HI adsorbed on Ru(0001) with an I precoverage of 5.9 nm⁻², supercell area of 1.02 nm² by rev-vdW-DF2 => shortest adsorbate-to-substrate I–Ru bond distance 2.75 Å, I–H bond length in the adsorbate 1.70 Å